DFT results

Ga$_{3}$Sn, (010) film, thickness ≈ 8 Å, indices referred to the ordered cell, Pb substituted for the outermost Sn; GGA-PBEsol; work function: 4.09 eV
tetragonal AlCu [P4/mmm, No. 123], (110) facet, 7.9 Å slab; GGA-PBE; work function: 4.37 eV
rhombohedral ZnAl [R-3m, No. 166], (11-20) facet, 4.3 Å slab; WC; work function: 4.23 eV
VO$_{2}$, (100) film, approximately 9 Å thick, with Se on the outermost O sites; GGA-PBEsol; work function: 5.09 eV
tetragonal YTaGa$_{6}$ [I4mm, No. 107], (100) facet, 10.0 Å slab; GGA-PBE; work function: 3.94 eV
Ta$_{3}$Se$_{4}$S$_{2}$, sheet; GGA-PBEsol; work function: 4.85 eV
tetragonal LuNi$_{2}$B$_{2}$C [I4/mmm, No. 139], (100) facet, 3.4 Å slab; PW91; work function: 4.59 eV
Ag2Al3 [C2/m], (001) surface, 15.0 Å film; GGA-PBE; work function: 4.26 eV
orthorhombic TiNiGe$_{2}$ [Pmn2$_{1}$, No. 31], (100) facet, 7.7 Å slab; PW91; work function: 4.33 eV
tetragonal MnFePtCo [P4mm, No. 99], (110) facet, 8.0 Å slab; optB86b-vdW; work function: 4.99 eV
cubic YCu [Pm-3m, No. 221], (110) facet, 7.4 Å slab; r2SCAN meta-GGA; work function: 3.22 eV
MnP-type NiSi [Pnma], (100) surface, 7.8 Å film; r2SCAN meta-GGA; work function: 4.91 eV [lab value: NiSi (Pnma): work function 4.84 eV (approximate value)]
orthorhombic TiTaMo$_{2}$ [Imm2, No. 44], (010) facet, 8.9 Å slab; GGA-PBEsol; work function: 4.60 eV
Ti2GeSi3 [P2/c], (001) surface, 8.6 Å film; GGA-PBEsol; work function: 3.92 eV
hexagonal ordered Ta$_{0.5}$Nb$_{0.5}$C [P-6m2, No. 187], (11-20) facet, 5.5 Å slab; PBE+SOC (remark: doubtful: the k-mesh, or the interpolation on it, may be too coarse); work function: 4.00 eV
TaW3 [Cmmm], (010) surface, 4.5 Å film; GGA-PBEsol; work function: 4.74 eV
rhombohedral CeLaTeI$_{2}$ [R3m, No. 160], sheet, layer number N = 1; PBE+D3(BJ); work function: 3.81 eV
monoclinic TiMoAl$_{6}$ [C2/m, No. 12], (010) facet, 5.7 Å slab; GGA-PBE; work function: 4.38 eV
orthorhombic Sc$_{3}$CoC$_{4}$ [Immm, No. 71], (100) facet, 6.8 Å slab; r2SCAN meta-GGA; work function: 3.67 eV
trigonal CrMoCN [P3m1, No. 156], (11-20) facet, 8.4 Å slab; GGA-PBEsol (remark: doubtful); work function: 4.34 eV
MoReS4, sheet; r2SCAN meta-GGA; work function: 4.61 eV
C49 TiSi2 [Cmcm], (001) surface, 3.6 Å film; GGA-PBEsol; work function: 4.34 eV [lab value: TiSi2 (Fddd): work function 4.1 eV]
VW3 [Cmmm], (010) surface, 11.1 Å film; DFT-LDA; work function: 5.05 eV
beta-Co, (110) facet, 7.3 Å slab; GGA-PBEsol (remark: doubtful); work function: 4.63 eV [lab value: Co (fcc, Fm-3m): work function 5 eV]
WMo$_{2}$, (010) film, roughly 9 Å in thickness, corresponding to a {110} face of the cubic parent; GGA-PBEsol; work function: 4.79 eV
rhombohedral CuGaTe$_{2}$ [R-3m, No. 166], (11-20) facet, 6.1 Å slab; GGA-PBE; work function: 4.65 eV
S-phase MgCuAl$_{2}$, (001) facet, 3.6 Å slab; DFT-LDA; work function: 3.97 eV
B2 PtAl [Pm-3m], (110) surface, 17.3 Å film; GGA-PBEsol; work function: 4.82 eV
BaCu$_{2}$As$_{2}$, (101) film, thickness ≈ 8 Å, indices referred to the ordered cell; r2SCAN meta-GGA (remark: doubtful); work function: 4.51 eV
Heusler VMn$_{2}$Al [Fm-3m, No. 225], (110) facet, 4.1 Å slab; GGA-PBEsol (remark: doubtful); work function: 4.64 eV
trigonal ZrSeTe [P3m1, No. 156], sheet, thickness of 5 layers; PBE+D3(BJ) (remark: doubtful); work function: 4.88 eV
orthorhombic CoNiSi$_{2}$ [Pmn2$_{1}$, No. 31], (010) facet, 15.5 Å slab; r2SCAN meta-GGA; work function: 5.01 eV